Calculated properties

RaWO$_4$ (I4$_1$/a) was studied in r2SCAN, where its electronic permittivity by r2SCAN equals 3.20.

Within r2SCAN, K$_2$P$_3$ (Fmmm) is found to have an electronic permittivity by r2SCAN of 4.68.

BaAl$_4$S$_7$ (Cmm2) was studied in r2SCAN, where its electronic permittivity by r2SCAN equals 4.66.

Within r2SCAN, Rb$_2$AuBi (Cmcm) is found to have an electronic permittivity by r2SCAN of 7.38.

Within r2SCAN, Na$_2$PoI$_6$ (P$\bar{3}$1m) is found to have an electronic permittivity by r2SCAN of 5.28.

MgTe2O5 (Pbcn) was studied in r2SCAN, where its electronic permittivity by r2SCAN equals 4.17.

Within r2SCAN, CuAu3S2 (P-1) is found to have an electronic permittivity by r2SCAN of 8.04.

Within r2SCAN, LiLaS$_2$ (R$\bar{3}$m) is found to have an electronic permittivity by r2SCAN of 5.40.

Within r2SCAN, titanite-type CaAlSiO$_4$F is found to have an electronic permittivity by r2SCAN of 2.78.

Tl$_2$HgSnSe$_4$ (I$\bar{4}$2m) was studied in r2SCAN, where its electronic permittivity by r2SCAN equals 9.27.

BaSrIrH$_5$ (P$\bar{4}$m2) was studied in r2SCAN, where its electronic permittivity by r2SCAN equals 6.72.

TlGa(SeO4)2 (P321) was studied in r2SCAN, where its electronic permittivity by r2SCAN equals 3.14.